* the reaction CH3CH2OH* → CH3CHOH* + H* on Ru(0001) precovered with 0.6 cymene per nm², 1.59 nm² cell, cymene: p-cymene: optB88-vdW//rev-vdW-DF2 (remark: the same calculation in rev-vdW-DF2 missed its lab check on clean surfaces' barriers; any barrier to entering the layer is left out) energy of the transition state relative to the gas-phase reactant -0.05 eV
* reaction Co(Me-amd)2* → Co(CH3NC(CH3)NCH2)(Me-amd)* + H* on Co/Si-terminated CoSi(100) precovered with 2.6 Me-amd per nm², 1.56 nm² cell, Me-amd: N,N'-dimethylacetamidinate: optB88-vdW//rev-vdW-DF2 (remark: the same calculation in rev-vdW-DF2 missed its lab check on clean surfaces' barriers; the surface itself rearranges; the layer rearranges into a higher form than its reference, and a lower one may exist; any barrier to entering the layer is left out) energy of the transition state relative to the gas-phase reactant -0.66 eV